DFT results

Q: What does TASK give for interstitial H near the a-ZrO2/a-Al2O3 interface (4.7 Å from interface 2 in a-Al2O3, bonded to 1 O for q = +1 and to 2 Al for q = -1) (remark: one site in one model; a metastable level in HSE06; the same calculation in HSE06 missed its lab check)?
A: The (0/-1) charge transition level above the VBM of amorphous ZrO2 is 1.64 eV.

Q: What does HISS give for missing O atom with 2 H atoms added, near the boundary of amorphous ZrO2 on amorphous SiO2 (within non-crystalline ZrO2, 1.2 Å from interface no. 1) (remark: one site in one model; a metastable level in HSE06; the passivant doesn't stay bonded at the defect; the same calculation in HSE06 missed its lab check)?
A: The (+3/+2) charge transition level above the VBM of amorphous ZrO2 is 2.43 eV.